* Co16 Ga7 Hf6 in Fm-3m: r2SCAN magnetic moment 0.00 μ_B/atom
* Be12 Cu8 Sc4 Zn3 Zr2(1 0 0) in C2/m: r2SCAN surface energy 2.02 J/m^2
* ordered Mg0.5Zn0.5BeSe2 in Pc: r2SCAN+rVV10 mass per unit volume 4.32 g cm⁻³, formation energy with respect to competing phases 35 meV per atom, cohesive energy 3.77 eV/atom
* Bi23 Cu8 Gd1 O48 in C2: r2SCAN+U (remark: the magnetic order is undecided) site magnetic moment (max.) 6.86 μB, magnetisation μ_0M 0.07 T, energy by which FM order is favored over the best competing order 0.0 meV per magnetic atom